At the RPBE on rescaled r2SCAN geometries level, the V_P–N complex in molybdenum monophosphide (P-6m2) (nearest neighbors of N: 6 Mo) (remark: not checked against measurements) shows a binding energy of interstitial nitrogen to the vacancy excluding ZPE (positive for attraction) of 3.23 eV and a N–vacancy binding energy (relative to interstitial N, positive for attraction, with r2SCAN ZPE correction) of 3.30 eV.
According to DFT (r2SCAN), the V_W–N complex in tungsten monocarbide (P-6m2) (N with 5 W and 1 C neighbors, host C shifted to off-lattice positions) (remark: not checked against measurements) has a binding energy of interstitial nitrogen to the vacancy excluding ZPE (positive for attraction) of 4.43 eV and a vacancy trapping energy of interstitial nitrogen with zero-point correction (positive when trapping is favorable) of 4.50 eV.
At the RPBE on rescaled r2SCAN geometries level, the V_W–N complex in tungsten silicide (I4/mmm) (nearest neighbors of N: 4 Si) (remark: not checked against measurements) shows a binding energy of interstitial nitrogen to the vacancy excluding ZPE (positive for attraction) of 2.20 eV and a N–vacancy binding energy (relative to interstitial N, positive for attraction, with r2SCAN ZPE correction) of 2.22 eV.